Calculations on Y2Pd5In (I4mm) with r²SCAN yield an interband part of Im ε(ω) at a photon energy of 0.5 eV of 52, an interband part of Im ε(ω) at a photon energy of 0.75 eV of 77, an interband part of Im ε(ω) at a photon energy of 1 eV of 44, an interband part of Im ε(ω) at a photon energy of 1.25 eV of 34, an interband part of Im ε(ω) at a photon energy of 1.5 eV of 25 and an interband part of Im ε(ω) at a photon energy of 2 eV of 16.